DFT results

Task: estimate the DD-PBE0 on HSE06 geometries result for the zirconium-calcium pair (Zr_Hf–Ca_Hf) in monoclinic hafnium dioxide in P2₁/c (charge -1, spin 1/2, about C1 symmetry, nucleus: Ca with 7 O at 2.20 to 2.39 Å, part of the defect, 2.36 Å from the atom with the most spin) (remark: this charge is never the stable one; the isotropic part lacks core polarization).
Answer: isotropic hyperfine coupling constant a_iso of ⁴³Ca -9.19 MHz and anisotropic ⁴³Ca hyperfine constant b (A∥ = a + 2b) -2.45 MHz